Simulation summary

crystal	space group	theory	remark	result
Pb4TlSb3O13	R3m, #160	r2SCAN	-	effective mass of holes in the a–b plane 8.6 m_0; mh* (∥ c) 8.0 m_0
GaLa2CaO	P4/mmm, #123	r2SCAN	-	reflectance at 450 nm 48 %; reflectance at 550 nm 52 %; reflectance at 633 nm 56 %; reflectance at 650 nm 56 %
AlNiPd2	I4/mmm, #139	r2SCAN	-	average partial charge on palladium by Bader partitioning -0.97 e; average partial charge on nickel by Bader partitioning 0.07 e; average partial charge on aluminum by Bader partitioning 1.87 e
C14 Laves phase Cd2Ca	-	r2SCAN	metallic, and in good metals electrons carry most of the heat	Wiedemann–Franz estimate of κe at T = 300 K 38 W/m·K; B/G ratio 1.67; longitudinal wave speed cL 3.77 km s⁻¹; transverse sound velocity 2.17 km s⁻¹; Debye velocity 2.41 km s⁻¹; Debye temperature θD 246 K; κ_min 0.53 W/m·K